Computed values

We ran HSE on the TiRu6Si5(010) surface [Cmmm, no. 65] (6.2 Å slab) and found that its workfunction is 4.83 eV.
When the CrCo(001) surface [Pmma, no. 51] (8.6 Å slab) is calculated with GGA-PBEsol, the workfunction is 4.37 eV.
When a slab cut parallel to the (100) plane of HfMo2Ga2 (around 10 Å in thickness, indices relative to the ordered structure's axes, outermost Ga exchanged for In) is calculated with r²SCAN, the workfunction is 4.38 eV.
When a (100) film of HfPd2Au6 (about 12 Å thick (on the ordered crystal's own axes), with Hg for the outermost Au) is calculated with WC, the workfunction is 4.37 eV.
When the WPt5(10-10) surface [R32, no. 155] (8.3 Å slab) is calculated with SG4, the workfunction is 4.97 eV.
When the AuAsTe(110) surface [Pnma, no. 62] (8.5 Å slab) is calculated with mBEEF, the workfunction is 5.24 eV.
We ran SG4 on the (0001) surface of MoZn3 [P63/mmc] (6.6 Å film) and found that its workfunction is 4.35 eV.
We ran r²SCAN on a (100) film of BaAg2GaGe (about 9 Å thick (on the ordered crystal's own axes), with Cu for the outermost Ag) and found that its workfunction is 2.72 eV.
We ran v2-sregTM on the TiNbMoAl(110) surface [P4mm, no. 99] (6.9 Å slab) and found that its workfunction is 4.66 eV.
We ran DFT-LDA on the SrCa2Au(110) surface [P4mm, no. 99] (10.6 Å slab) and found that its workfunction is 1.89 eV.
When the Ca3Sc2HfAs6(010) surface [C2/m, no. 12] (5.9 Å slab) is calculated with optPBE-vdW, the workfunction is 4.18 eV.
We ran GGA-PBEsol on the TaRu3Al2(110) surface [P4/mmm, no. 123] (6.5 Å slab) and found that its workfunction is 4.84 eV.
We ran HSEsol on a (0001) film of HfSi2 (about 11 Å thick, with V for the outermost Hf) (remark: doubtful) and found that its workfunction is 3.96 eV.
We ran r2SCAN+D3(BJ)-ATM on the (10-10) surface of K2AlF6 [P-3m1] (9.7 Å film) and found that its workfunction is 7.74 eV.
We ran HSE on the ordered CoSn0.5Ge0.5(001) surface [P2_1/c, no. 14] (5.4 Å slab) (remark: doubtful) and found that its workfunction is 4.34 eV.
We ran HSE on a slab cut parallel to the (100) plane of AgAl (~9 Å slab cut parallel to {110} of the cubic parent structure, with Sn occupying the outermost Al sites) and found that its workfunction is 4.20 eV.